DFT results

[r²SCAN+rVV10] Ti3Te (space group P6_3/mmc) (remark: doubtful: it includes the strain energy of another functional's geometry): energy difference ΔE with respect to the Pm-3n phase = 82.82 meV per atom